We ran DFT-r2SCAN on Cu2Al2TeSe3 [C2] and found that its lattice thermal conductivity in its best direction at 300 K by the Boltzmann equation in r2SCAN is 6.11 W/(m K). We ran DFT-r2SCAN on C-type Sc2O3 and found that its lattice thermal conductivity in its best direction at 300 K by the Boltzmann equation in r2SCAN is 14.21 W/(m K). When In4SnS4 [Pa-3] is calculated with DFT-r2SCAN, the lattice thermal conductivity in its best direction at 300 K by the Boltzmann equation in r2SCAN is 4.37 W/(m K). We ran DFT-r2SCAN on GaF3 [R-3c] and found that its lattice thermal conductivity in its best direction at 300 K by the Boltzmann equation in r2SCAN is 15.35 W/(m K). When Cu2SiTe3 [Cc] is calculated with DFT-r2SCAN, the lattice thermal conductivity in its best direction at 300 K by the Boltzmann equation in r2SCAN is 6.35 W/(m K). When BaCa2Y6O12 [P-6] is calculated with DFT-r2SCAN, the lattice thermal conductivity in its best direction at 300 K by the Boltzmann equation in r2SCAN is 5.52 W/(m K). We ran r2SCAN+rVV10 on ZnGaAsS [R3m] and found that its lattice thermal conductivity in its best direction at 300 K by the Boltzmann equation in r2SCAN is 22.78 W/(m K). We ran DFT-r2SCAN on MgSO3 [R-3] and found that its lattice thermal conductivity in its best direction at 300 K by the Boltzmann equation in r2SCAN is 5.16 W/(m K). When Hf2ZrN4 [Cmcm] is calculated with DFT-r2SCAN, the lattice thermal conductivity in its best direction at 300 K by the Boltzmann equation in r2SCAN is 19.64 W/(m K). When Be4Te3S [P-4m2] is calculated with r2SCAN+rVV10, the lattice thermal conductivity in its best direction at 300 K by the Boltzmann equation in r2SCAN is 35.35 W/(m K). When SrCu2O2 [I4_1/amd] is calculated with DFT-r2SCAN, the lattice thermal conductivity in its best direction at 300 K by the Boltzmann equation in r2SCAN is 2.66 W/(m K). We ran DFT-r2SCAN on CdAsP [I2_12_12_1] and found that its lattice thermal conductivity in its best direction at 300 K by the Boltzmann equation in r2SCAN is 5.55 W/(m K).